Calculated properties

crystal, case, functional, remark, In 3d EB(defective) − EB(pristine) in the initial-state picture for an atom 0.0 Å from the defect centre [eV], Ga 2p EB(defective) − EB(pristine) in the initial-state picture for an atom 2.6 Å from the defect centre [eV], Ga 2p EB(defective) − EB(pristine) in the initial-state picture for an atom 2.7 Å from the defect centre [eV], "initial-state In 3d core-level binding-energy shift relative to the perfect crystal, averaged over 2 atoms 3.0 Å from the defect center [eV]", In 3d EB(defective) − EB(pristine) in the initial-state picture for an atom 4.6 Å from the defect centre [eV]
CuAu-type In₀.₅Ga₀.₅As, "In antisite on the As site (InAs), net charge +2 e, In/Ga ordering on alternate (001) planes, unlike the near-random real alloy", r2SCAN, "such values missed their lab check, which had only other elements; the ground state's spin is unsure; one k-point can split like atoms by about 0.3 eV", 0.81, -0.09, 0.27, 0.79, 0.37